Computed values

With PBEsol, we obtain for a (110)-oriented film of tantalum carbide (TaC) (about 8 Å thick) a work function φ of 4.2 eV.

With LDA, we obtain for a neutral C-on-Si antisite defect (site 3 of 5) in SnSi5C6 (No. 156) (48-atom cell, from the pure elements) (remark: doubtful: it includes the strain energy of another functional's geometry) an energy of formation of 4.6 eV.

With LDA, we obtain for a P-on-S substitution (next to 6 Sn) in Pb2Sn2S3Se (No. 160) (1 in 12) (remark: doubtful: it includes the strain energy of another functional's geometry) a substitutional energy of 1.1 eV.

With PBE, we obtain for the (0001) surface of corundum-type gallium oxide (4.5 Å film) an IP of 6.2 eV.